Cu2Hg3Ca2 (space group C2/m) by PET-OMat-S (machine-learned potential) (remark: without LO-TO splitting) -> ω_max(Γ) 167 cm⁻¹
In4AlP3Bi2 (space group I-4m2) by vdW-DF2 (remark: without LO-TO splitting) -> ω_max(Γ) 273 cm⁻¹
Sr2UCdO6 (space group Fm-3m) by PBEsol+U (remark: without LO-TO splitting) -> ω_max(Γ) 795 cm⁻¹
PtSnS4 (space group Imma) by PET-OMat-S (machine-learned potential) (remark: without LO-TO splitting) -> ω_max(Γ) 333 cm⁻¹
PdCaO3 (space group P6_3mc) by DFT-PBEsol (remark: without LO-TO splitting) -> ω_max(Γ) 652 cm⁻¹
C6H12N2S4 (space group P-1), at 1 GPa by r2SCAN+D3(BJ) (remark: doubtful: the cell may not be fully relaxed; without LO-TO splitting) -> ω_max(Γ) 3267 cm⁻¹
Ge7Se6Te (space group C2/m) by PET-OMat-S (machine-learned potential) (remark: without LO-TO splitting) -> ω_max(Γ) 171 cm⁻¹
PbAg8 (space group I4/mmm) by DFT-PBEsol (remark: without LO-TO splitting) -> ω_max(Γ) 149 cm⁻¹
Ga2PdPtSc2 (space group P-6m2) by DFT-PBEsol (remark: without LO-TO splitting) -> ω_max(Γ) 280 cm⁻¹
KSrSiO3F (space group P-6m2) by DFT-PBEsol (remark: without LO-TO splitting) -> ω_max(Γ) 1110 cm⁻¹
Pd7Cu (space group I4/mmm) by SevenNet-l3i5 (machine-learned potential) (remark: without LO-TO splitting) -> ω_max(Γ) 193 cm⁻¹
PbCdSeTe (space group P4/nmm) by PET-MAD-S 1.6 (machine-learned potential) (remark: without LO-TO splitting) -> ω_max(Γ) 190 cm⁻¹
In4SnS4 (space group Pa-3), on the lattice of In4SnSe4 by DFT-PBEsol (remark: without LO-TO splitting) -> ω_max(Γ) 304 cm⁻¹
SnAu2Ba2 (space group C2/c) by DFT-PBEsol (remark: without LO-TO splitting) -> ω_max(Γ) 119 cm⁻¹
rock salt YTe (space group Fm-3m) by DFT (LDA) (remark: without LO-TO splitting) -> ω_max(Γ) 185 cm⁻¹
BiSbSe3 (space group C2/m) by DFT (LDA) (remark: without LO-TO splitting) -> ω_max(Γ) 186 cm⁻¹
ScTa4Fe5 (space group P4/mmm) by MACE-MPA-0 (machine-learned potential) (remark: without LO-TO splitting) -> ω_max(Γ) 223 cm⁻¹
BaOsF6 (space group R-3) by DFT-HSE06 (remark: without LO-TO splitting) -> ω_max(Γ) 638 cm⁻¹
Ba2Ca2Sb2Se (space group I4/mmm) by SevenNet-0 (machine-learned potential) (remark: without LO-TO splitting) -> ω_max(Γ) 305 cm⁻¹
Zr4Cr3C2N5 (space group R3m) by SevenNet-0 (machine-learned potential) (remark: without LO-TO splitting) -> ω_max(Γ) 601 cm⁻¹
TiMo5Al2 (space group P-4m2) by DFT-PBEsol (remark: without LO-TO splitting) -> ω_max(Γ) 347 cm⁻¹
Bi2Pb2NaRb (space group P3m1) by DFT-PBEsol (remark: without LO-TO splitting) -> ω_max(Γ) 143 cm⁻¹
Ti3Ni4Ge2Si2 (space group Immm) by SevenNet-0 (machine-learned potential) (remark: without LO-TO splitting) -> ω_max(Γ) 402 cm⁻¹
AlV2 (space group Cmcm) by PET-OMat-S (machine-learned potential) (remark: without LO-TO splitting) -> ω_max(Γ) 377 cm⁻¹
InCs2H5 (space group P4/mmm) by vdW-DF3-opt1 (remark: without LO-TO splitting) -> ω_max(Γ) 1315 cm⁻¹
AlGaInSb3 (space group P3m1) by DFT-PBEsol (remark: without LO-TO splitting) -> ω_max(Γ) 311 cm⁻¹
CuCo2 (space group P2/m) by MACE-MPA-0 (machine-learned potential) (remark: without LO-TO splitting) -> ω_max(Γ) 253 cm⁻¹
Ag2HgBr2I2 (space group P1) by GFN1-xTB (tight binding) (remark: without LO-TO splitting) -> ω_max(Γ) 161 cm⁻¹
CdHgSTe (space group R3m) by PET-MAD-S 1.6 (machine-learned potential) (remark: without LO-TO splitting) -> ω_max(Γ) 268 cm⁻¹
MoTa5Si4 (space group P4/m) by PET-OMat-S (machine-learned potential) (remark: without LO-TO splitting) -> ω_max(Γ) 457 cm⁻¹
ZrAuGa (space group P63/mmc) by DFT-HSE06 (remark: without LO-TO splitting) -> ω_max(Γ) 219 cm⁻¹
Ta2MoSe4Te2 (space group P3m1) by rVV10 (remark: without LO-TO splitting) -> ω_max(Γ) 274 cm⁻¹